DFT results

According to r2SCAN+rVV10, the reaction Al* + 3 F* + H2(g) → Al vacancy + AlHF2(g) + HF(g) at a top Al atom (originally bonded to 5 F) on AlF₃ in the amorphous phase (surface unit cell of 1.39 nm²) (remark: this method missed its lab check on which materials etch; one site of one small amorphous model) has a net reaction energy per atom removed of 6.01 eV.
According to ωB97M-V//r2SCAN+rVV10, the reaction Al* + 3 F* + H2O(g) → Al vacancy + AlF2(OH)(g) + HF(g) at a top Al atom (originally bonded to 3 O and 3 F) on (0001) surface of fluorinated α-Al₂O₃, 15.3 F atoms/nm² (surface unit cell of 1.37 nm²) (remark: r2SCAN+rVV10 missed its lab check on which materials etch) has a net reaction energy per atom removed of 5.10 eV.
At the ωB97M-V//r2SCAN+rVV10 level, the reaction Zr* + 4 F* + 2 Ga(NMe2)3(g) → Zr vacancy + ZrF2(NMe2)2(g) + 2 GaF(NMe2)2(g) at a top Zr atom (originally bonded to 6 F) on β-ZrF₄(100) surface (surface unit cell of 1.54 nm²) (remark: r2SCAN+rVV10 missed its lab check on which materials etch) shows a net reaction energy per atom removed of 4.44 eV.